DFT results

[r2SCAN] monoclinic hafnium dioxide (P2_1/c), Ir interstitial defect, net spin 2 μB at charge +5 and 1 μB at charge +4 (remark: an unsure charge correction; one charge would lose its carrier to a band): ΔQ (+5/+4) = 2.22 amu^½ Å, ΔR_max between charge states +5 and +4 = 0.13 Å